T′-phase neodymium cuprate by r²SCAN => ω_max 595 cm-1, ωLO,max at Γ 563 cm-1, centroid of the phonon DOS 289 cm-1, Debye temperature from the mean phonon frequency 554 K, width of the largest phonon bandgap 0 cm-1, ZPE 53.7 meV atom⁻¹
ScFe2BiO6 [R3] by r2SCAN+U => ω_max 653 cm-1, ωLO,max at Γ 653 cm-1, centroid of the phonon DOS 323 cm-1, Debye temperature from the mean phonon frequency 619 K, width of the largest phonon bandgap 19 cm-1, ZPE 60.0 meV atom⁻¹
Zn2GeS4 [I-42m] by r²SCAN => ω_max 412 cm-1, ωLO,max at Γ 412 cm-1, centroid of the phonon DOS 224 cm-1, Debye temperature from the mean phonon frequency 431 K, width of the largest phonon bandgap 23 cm-1, ZPE 41.7 meV atom⁻¹
calcite-type vanadium borate by r2SCAN+U => ω_max 1346 cm-1, ωLO,max at Γ 1346 cm-1, centroid of the phonon DOS 557 cm-1, Debye temperature from the mean phonon frequency 1068 K, width of the largest phonon bandgap 260 cm-1, ZPE 103.6 meV atom⁻¹